{"formula": "NbAg₄", "sg": "#87", "xc": "r2SCAN meta-GGA", "theoretical density [g/cc]": 10.09, "avg. NN distance r_NN [Å]": 2.858, "cell length a [Å]": 6.409, "unit cell dimension c [Å]": 4.200, "mean distance d_avg of the 12 nearest atoms from the Ag site [Å]": 2.902}
{"formula": "hexagonal close-packed titanium", "case": "applied [0001]–[11-20] shear of +6.75%", "xc": "HSE06 hybrid DFT", "Fermi-surface average of v_F [10⁵ m/s]": 4.514}